Calculated properties

When FrScO₂ (No. 33) is calculated with r2SCAN shifted to the HSE06 gap, the refractive index n (λ → ∞) is 1.83, the electronic contribution to the dielectric constant is 3.36, the 589 nm refractive index is 1.87, the birefringence Δn at long wavelengths is 0.012, the birefringence (λ = 589 nm) is 0.013 and the Abbe number is 36.